Formula  Symmetry  Theory  Remark  Formation energy [eV/atom]
NaBe4As3  R-3m  PET-OMat-S (machine-learned potential)  -  -0.2
NbIr  Cmcm, #63  HSE06  doubtful: it includes the strain energy of another functional's geometry  -0.7
Cu3TaS2Te2  Cmm2  LDA  doubtful: it includes the strain energy of another functional's geometry  -0.4
Ba2Bi2O5  P4/mmm, #123  SevenNet-l3i5 (machine-learned potential)  -  -1.9